Calculated properties

- isolated slab with 6 metal-atom layers built from bulk ferroelectric Pca21 ZrO2 in the (111) orientation, polarization axis c, 1×2 in-plane supercell with 2 OH⁻ bound to the positively poled face and 2 H⁺ to the negatively poled face, 1 Si replacing Zr per 92 Å² in the latter's outermost cation layer: r2SCAN+rVV10 (remark: not checked against measurements) Si solution energy E_sol (α-cristobalite as source, monoclinic ZrO2 as by-product) 0.606 eV per Si
- a free-standing (-111) film of 6 cation layers cut from monoclinic (P21/c) Hf0.5Zr0.5O2, Hf and Zr in alternate planes, with 2 H2O taken up on each face, doped with 1 Si for Hf per 44 Å² cell, dopants in the middle layers: r2SCAN on r2SCAN+rVV10 geometries (remark: not checked against measurements) Si solution energy E_sol (α-cristobalite as source, monoclinic HfO2 as by-product) 2.150 eV per Si